When the reaction O-SiMe3* + MoO2Cl2 → O-MoO2Cl* + SiMe3Cl (inhibitor's displacement; following O-H* + SiMe3(NMe2) → O-SiMe3* + HNMe2; the grafted Si is bonded to one O of the surface) on α-cristobalite SiO2(101) with 4.9 single Si-OH groups per nm² (A = 1.63 nm² per surface cell) is calculated with rev-vdW-DF2//r2SCAN+rVV10 (remark: not checked against measurements), the adsorption energy before reaction (negative if bound) is -0.53 eV, the reaction energy (from the separated reactants to the separated products) is 0.23 eV, the reaction energy (from the separated reactants to the adsorbed products, before desorption) is -0.25 eV and the desorption energy of the gaseous product is 0.48 eV.
We ran HSE06-D3(BJ)//r2SCAN+rVV10 on the reaction SiH4(g) + H* → SiH3* + H2(g) (exchange with a surface group; the molecule's Si atom gives one of its own H atoms to the leaving group, and takes the surface's) at a surface Si atom on H-covered Si(001)-2×1, strained by +3.0% in its plane (2.51 nm² cell) (remark: not checked against measurements) and found that its adsorption energy before reaction (negative if bound) is -0.31 eV, its reaction energy (from the separated reactants to the separated products) is -0.27 eV, its reaction energy (from the separated reactants to the adsorbed products, before desorption) is -0.30 eV and its desorption energy of the gaseous product is 0.02 eV.
We ran HSE06-D3(BJ)//r2SCAN+rVV10 with a ωB97M-V cluster correction on the reaction Si3H8(g) → Si2H5* + SiH3* (dissociative adsorption) at two bonded surface atoms (bare Ge and bare Ge) on otherwise H-passivated Ge(110) surface (A = 1.36 nm² per surface cell) (remark: not checked against measurements) and found that its adsorption energy before reaction (negative if bound) is -0.68 eV and its reaction energy (from the separated reactants to the product) is -2.22 eV.
We ran ωB97M-V//r2SCAN+rVV10 with a CCSD(T) cluster correction on the reaction SiH3CH3(g) → SiH2CH3* + H* (dissociative adsorption) at the two atoms of one dimer (bare Ge and bare Ge) on 2×1-reconstructed Si(001), otherwise H-terminated (A = 2.36 nm² per surface cell) (remark: not checked against measurements) and found that its adsorption energy before reaction (negative if bound) is -0.45 eV and its reaction energy (from the separated reactants to the product) is -1.97 eV.
We ran RPBE//r2SCAN+rVV10 on the reaction H(g) + CH3* → CH2* + H2(g) (abstraction by a radical) at a surface Si atom on 4H-SiC(11-20) with all other sites capped by H (neighbouring C site occupied by H, cell area 1.07 nm²) (remark: not checked against measurements) and found that its adsorption energy before reaction (negative if bound) is 0.02 eV and its reaction energy (from the separated reactants to the separated products) is -0.28 eV.